Compound, System, Functional, Remark, Result
InGaZnO4 in a low-density amorphous state at 4.75 g/cm³, "Ga atom (with a share of the trapped electrons; neighbours O at 1.82, 1.88 and 1.90 Å; nearest metal Zn at 2.59 Å; 1.62 Å from the defect) at an O vacancy (charge 0; the missing O was bonded to 2 Ga and 1 Zn; nearest metals Zn at 1.3 Å, Ga at 1.6 Å, Ga at 1.7 Å, Ga at 3.5 Å and In at 3.8 Å)", LAK on r2SCAN geometries, such values missed their lab check; a learned potential made the glass, quadrupole coupling C_Q of ⁷¹Ga -11.4 MHz; field-gradient asymmetry η 0.58
amorphous In-Ga-Zn oxide (In:Ga:Zn = 1:3:2), "Ga atom (bonded to 4 O; 3.70 Å from the defect) at an O vacancy holding one H (charge +1; as H on metal; the missing O was bonded to 2 In, 1 Ga and 1 Zn; nearest metals In at 2.1 Å, In at 2.2 Å, Ga at 2.2 Å, Zn at 2.6 Å and Zn at 3.6 Å)", LAK on r2SCAN geometries, such values missed their lab check; a learned potential made the glass, quadrupole coupling C_Q of ⁷¹Ga 9.8 MHz